DFT results

Q: What does PBEsol give for LiTaTe2 (P63/mmc)?
A: The volume per atom is 22 Å^3/atom.